Computed values

When Pd7Cu (Fm-3m) is calculated with OFR2 (remark: doubtful), the density of states within about 0.2 eV of the Fermi level is 1.487 states/eV per atom.

We ran r2SCAN on BaPt2Zn4 (I4/mmm) and found that its density of states within about 0.2 eV of the Fermi level is 0.376 states/eV per atom.

When InGeTe2 (R-3m) (+1% strain along [1-100], no Poisson relaxation) is calculated with PBEsol, the density of states within about 0.2 eV of the Fermi level is 0.420 states/eV per atom, the mean Fermi velocity is 7.443 10⁵ m/s, the energy relative to the unstrained cell is 0.679 meV/atom and the uniaxial stress, positive in tension is 0.771 GPa.

We ran r²SCAN+SOC on Mo5W (P4/mmm) (remark: doubtful) and found that its density of states within about 0.2 eV of the Fermi level is 0.486 states/eV per atom.

When W4Nb3Mo (Cm) is calculated with HSE06, the density of states within about 0.2 eV of the Fermi level is 0.420 states/eV per atom.

We ran HSE06 on CuPS (Pmn21) and found that its density of states within about 0.2 eV of the Fermi level is 0.235 states/eV per atom.

We ran optB86b-vdW on TiIr (Pmma) and found that its density of states within about 0.2 eV of the Fermi level is 0.851 states/eV per atom and its mean Fermi velocity is 4.117 10⁵ m/s.

When Hf2PdAg3 (P4mm) is calculated with AM05, the density of states within about 0.2 eV of the Fermi level is 0.477 states/eV per atom.

We ran PBEsol on TiHfSi2 (Pmc21) and found that its density of states within about 0.2 eV of the Fermi level is 0.273 states/eV per atom.

When LuAl2Si2 (P-3m1) ((0001) in-plane biaxial strain of -1.6%) is calculated with mBEEF, the density of states within about 0.2 eV of the Fermi level is 0.286 states/eV per atom, the energy relative to the unstrained cell is 3.478 meV/atom and the mean in-plane stress, positive in tension is -2.138 GPa.

We ran r²SCAN+SOC on HfNbN (Cmmm) and found that its density of states within about 0.2 eV of the Fermi level is 0.522 states/eV per atom.

When TaAuCo (P63/mmc) is calculated with optB88-vdW (remark: doubtful), the density of states within about 0.2 eV of the Fermi level is 0.776 states/eV per atom.

When Re3N (P-6m2) is calculated with HSE06, the density of states within about 0.2 eV of the Fermi level is 0.344 states/eV per atom and the mean Fermi velocity is 7.663 10⁵ m/s.

We ran optB86b-vdW on WS (I41md) and found that its density of states within about 0.2 eV of the Fermi level is 0.693 states/eV per atom and its mean Fermi velocity is 4.364 10⁵ m/s.

We ran PBEsol on LaIr2SiAs (I4mm) and found that its density of states within about 0.2 eV of the Fermi level is 0.369 states/eV per atom, its shear modulus (Hill average) is 94.27 GPa, its Young's modulus (Hill average) is 236.3 GPa, its elastic constant C11 is 296.5 GPa, its elastic constant C12 is 117.4 GPa and its elastic constant C13 is 98.23 GPa.

When Zr4PdHg (P4/mmm) is calculated with r²SCAN+rVV10, the density of states within about 0.2 eV of the Fermi level is 0.722 states/eV per atom.